Computed values

formula & symmetry & case & theory & remark & result \\
\hline
MgZnMo2O8 & P2, #3 & +1.5% shear deformation between [010] and [001] & PBEsol & doubtful & hole effective mass (harmonic mean over directions) 2.294 m_0 \\
Y2GaAlN4 & C2/m, #12 & +1% axial strain in the [010] direction & PBEsol & - & hole effective mass (harmonic mean over directions) 0.520 m_0; total energy per atom referenced to zero strain 0.523 meV atom⁻¹; uniaxial stress (+ tensile, − compressive) 1.493 GPa \\